First-principles data

Compound & Symmetry & System & Theory & Remark & Result \\
\hline
bare Cu(100) surface & - & ordered monolayer of the alcohol C18H38O (R-OH → RO* + ½ H2, R = octadecyl), Γ = 4.51 molecules nm⁻², 2/cell & optB88-vdW on rev-vdW-DF2 geometries & this kind of calculation missed its lab check; such changes were mostly too negative; noisy by about 0.05 eV & work function shift ΔΦ on coating -1.49 eV \\
GaP (F-43m) with a substitutional tellurium concentration of 1.5×10²¹ cm⁻³ (6.25% of the phosphorus sublattice) & - & regularly spaced neutral dopants, constrained to the pristine r2SCAN cell, no SO coupling & LAK on r²SCAN geometries & not checked against measurements & energy of the L-point electron valley measured from the conduction-band edge, without doping 0.234 eV; change in L-valley energy upon doping, measured from the conduction band edge 0.072 eV; conduction valley offset ΔEΓ from the band edge (undoped host) 0.657 eV; doping-induced shift of the Γ valley relative to the conduction band edge 0.159 eV \\
β-Ga2O3 & C2/m & Fe on Ga's site next to Ge on Ga's site, charge +1, spin 5/2, on the Ga site with 4 O at a mean 1.84 Å and the Ga site with 6 O at a mean 2.00 Å, about C1 symmetry, nucleus: O with 3 Ga at 1.87 to 2.09 Å and 1 Fe at 2.05 Å, 2.05 Å from the atom with the most spin & DFT-HSE06 & - & isotropic part of the ¹⁷O hyperfine tensor -9.98 MHz; electron–nuclear dipolar coupling constant T for ¹⁷O (A∥ = A_iso + 2T) -2.87 MHz; ¹⁷O NQCC -2.60 MHz; EFG asymmetry parameter η 0.35; N↑ − N↓ in the atom's Voronoi cell 0.088 electrons; s-orbital spin population in the atom's PAW sphere 0.006 electrons \\
rhombohedral Bi2Se3 & R-3m, #166 & Ag(i) center, atoms exchanged with reservoirs of the pure elements & DFT-HSE06 & a lower state may be missing; not checked against measurements & formation energy with the Fermi level at midgap 0.04 eV; defect charge state q (EF at midgap) 1 e; energy of formation for net charge +1 with the electron chemical potential at the VBM -0.37 eV \\
amorphous In-Zn oxide (In:Zn = 1:5) & - & O atom (neighbours Zn at 1.97 Å (which has 4 O), Zn at 1.98 Å (4 O), Zn at 2.09 Å (4 O), In at 2.10 Å (6 O)), defect-free, quenched sample 6, 1 eV broadening, energy scale calibrated to ZnO's measured peak & r²SCAN with half a core hole & such values missed their lab check; a learned potential made the glass & oxygen K-edge photoabsorption onset (defined by σ reaching 0.25 Mb) 531.96 eV; centre of gravity of the oxygen K-edge X-ray absorption spectrum over 528–548 eV 538.89 eV; oxygen K-edge absorption peak energy (1st of 4 peaks) 533.7 eV; position of the 2nd of 4 oxygen K-edge absorption peaks 538.2 eV; O K-edge XANES peak position (peak 3 of 4) 543.1 eV; O K-edge NEXAFS peak position (4th of 4) 546.8 eV \\
amorphous Ga-Zn oxide (Ga:Zn = 1:1) & - & O atom (neighbours Ga at 1.84 Å (which has 4 O), Ga at 1.86 Å (4 O), Zn at 1.95 Å (4 O)), defect-free, quenched sample 6, 1 eV broadening, energy scale calibrated to ZnO's measured peak & r²SCAN with a full core hole & such values missed their lab check; a learned potential made the glass & oxygen K-edge photoabsorption onset (defined by σ reaching 0.25 Mb) 532.90 eV; centre of gravity of the oxygen K-edge X-ray absorption spectrum over 528–548 eV 538.66 eV; oxygen K-edge absorption peak energy (1st of 3 peaks) 535.7 eV; position of the 2nd of 3 oxygen K-edge absorption peaks 537.2 eV; O K-edge XANES peak position (peak 3 of 3) 544.0 eV \\
amorphous InGaZnO4 cooled from the melt at 3 K/ps & - & O atom (bonded to 1 In, 1 Ga and 1 Zn; 2.98 Å from the defect) at an O vacancy (charge 0; the missing O was bonded to 2 In and 1 Ga; nearest metals In at 1.4 Å, In at 2.3 Å, Ga at 2.4 Å, In at 3.1 Å and Zn at 3.2 Å) & HSE06 on r²SCAN geometries & such values missed their lab check; a learned potential made the glass & C_Q (e²qQ/h) of ¹⁷O -4.38 MHz \\
the reaction Si3H8* → SiH3SiH2SiH2* + H* on Ni/Si-terminated NiSi(111) precovered with 6.9 Cl per nm² & - & 1.16 nm² cell & optB88-vdW//rev-vdW-DF2 & the same calculation in rev-vdW-DF2 missed its lab check on clean surfaces' barriers; the layer rearranges into a higher form than its reference, and a lower one may exist & reverse activation barrier from the separately adsorbed products 0.53 eV \\
bare AlN(10-10) surface & - & surface Al atom (bonded to 3 N, and to N of the adsorbate; level with the adsorbate-free surface's top heavy atom) beside reacted SiH3(NMe2) (split into C2H8NSi (on Al and N) and H (on Al)), coverage = 1.08/nm2 & r²SCAN ΔSCF on r²SCAN+rVV10 geometries & its lab check passed, but had no case like this; its calibration, in a metal, may not carry over; other products may be lower & binding energy Eb of the aluminum 2p3/2 level with respect to the vacuum level of the surface without adsorbates (calibrated to one measured line) 77.77 eV \\
gaseous W(C2Me2)(CO)5⁻ & - & doublet, in loosely held pieces, anion of: (2-butyne)pentacarbonyltungsten & ωB97X-D3(BJ) & - & distance between the closest pair of tungsten and carbon atoms 1.948 Å \\
Si2N2O & Cmc2_1, #36 & vanadium substitutional on silicon, M_tot = 0 μ_B at q = +1, M_tot = 1 μ_B at q = 0 & HISS & such values missed their lab check & PL band width W(0 K) for electron capture by the +1 state 0.65 eV \\
dissociation of adsorbed Si2H6 into 2 adsorbed SiH3 on the Si-terminated Mo3Si(110) surface precovered with 5.9 I per nm² & - & surface cell area 1.35 nm² & rev-vdW-DF2 & not checked against measurements; it may split as it lands; an adsorbed state may be short-lived & ΔE of reaction with adsorbates at infinite separation 0.68 eV \\